DFT results

gaseous AsH⁺, doublet, cation of: arsenic monohydride; ωB97X-D3(BJ); As–H separation: 1.527 Å
gaseous AsH2(OiPr)⁺, doublet, cation of: isopropoxyarsine; ωB97X-D3(BJ) (remark: the ion is at best metastable); As(center)–H(ligand) distance: 1.511 Å; As–O separation: 1.703 Å; θ_H-As-H: 109 deg; smallest H–As–O bond angle: 101 deg; maximum bond angle θ(H-As-O): 110 deg
gaseous AsH(CF3), name: hydrido(trifluoromethyl)arsenic; ωB97X-D3(BJ); As–H separation: 1.519 Å; As–C separation: 2.001 Å; angle between the As–C and As–H bonds: 91 deg
gaseous AsH(NMe2)⁺, singlet, cation of: (dimethylamido)hydridoarsenic; ωB97X-D3(BJ); As(center)–H(ligand) distance: 1.520 Å; As–N separation: 1.728 Å; angle between the As–H and As–N bonds: 95 deg
gaseous AsH2(SiH3), name: (silyl)arsine; ωB97X-D3(BJ); As(center)–H(ligand) distance: 1.516 Å; As–Si separation: 2.346 Å; θ_H-As-H: 93 deg; angle between the As–H and As–Si bonds: 93 deg
gaseous AsH2(OiPr)⁻, doublet, anion of: isopropoxyarsine; ωB97X-D3(BJ) (remark: the ion is at best metastable); As(center)–H(ligand) distance: 1.527 Å; As–O separation: 2.302 Å; θ_H-As-H: 93 deg; smallest H–As–O bond angle: 84 deg; maximum bond angle θ(H-As-O): 89 deg
gaseous AsHF, name: fluorohydridoarsenic; ωB97X-D3(BJ); As–H separation: 1.529 Å; As–F separation: 1.750 Å; angle between the As–F and As–H bonds: 94 deg
gaseous AsH2Et; PBE0-D3(BJ); distance from the central As to the ligand H atom: 1.522 Å; distance from the central As to the ligand C atom: 1.975 Å; intrinsic atomic orbital charge on the central As: 0.20 e; q_Bader(As), central atom: 0.81 e
gaseous AsH2(NEtMe)⁺, doublet, cation of: (ethylmethylamino)arsine; ωB97X-D3(BJ) (remark: the ion is at best metastable); As(center)–H(ligand) distance: 1.514 Å; As–N separation: 1.877 Å; θ_H-As-H: 97 deg; angle between the As–H and As–N bonds: 94 deg
gaseous AsH2(SH)⁻, doublet, anion of: (sulfanyl)arsine; ωB97X-D3(BJ); As(center)–H(ligand) distance: 1.521 Å; As–S separation: 2.884 Å; θ_H-As-H: 92 deg; angle between the As–H and As–S bonds: 88 deg
gaseous AsHCl2, name: dichloroarsine; ωB97X-D3(BJ); As–H separation: 1.521 Å; As(center)–Cl(ligand) distance: 2.166 Å; θ_Cl-As-Cl: 100 deg; angle between the As–Cl and As–H bonds: 94 deg
gaseous AsH(vinyl)⁻, singlet, anion of: hydrido(vinyl)arsenic; ωB97X-D3(BJ); As(center)–H(ligand) distance: 1.535 Å; As(center)–C(ligand) distance: 1.916 Å; angle between the As–C and As–H bonds: 95 deg